Calculated properties

| Compound | Symmetry | System | Functional | Remark | Absorption onset (α = 1 μm⁻¹) [eV] |
|---|---|---|---|---|---|
| TlNdSe₂ | R-3m, No. 166 | gap: HSE06, wavelength: 589, thickness: 500 | r2SCAN with independent particles and HSE06's gap, where absorption reaches 1 per μm | by direct transitions alone, 0.83 eV above the indirect gap | 2.63 |
| Cu₁₆Cd₇ZnSi₈S₃₂ | Cm, No. 8 | gap: HSE06, wavelength: 589, thickness: 500 | r2SCAN with independent particles and HSE06's gap, where absorption reaches 1 per μm | - | 2.57 |